ZrPtS₂Se₂ [P3m1], Br at the S position (next to 3 Zr), 1 out of 8 by r²SCAN+D3(BJ) → lattice constant a 3.663 Å, lattice constant c 11.48 Å, mean distance from the doped site to its 3 nearest neighbours 2.795 Å, change in volume per atom 1.311 %
TiN, P at the N position, 1 out of 16 by r²SCAN → lattice constant a 4.294 Å, mean distance from the doped site to its 6 nearest neighbours 2.295 Å, change in volume per atom 3.908 %
matlockite-type BaFCl [P4/nmm] by r²SCAN → lattice constant a 4.399 Å, lattice constant c 7.229 Å; vs measured: a = 4.394 Å (PbFCl type)
ordered In₀.₂Al₀.₈P₀.₄As₀.₆ [R3m] by PBEsol → lattice constant a 4.009 Å, lattice constant c 49.29 Å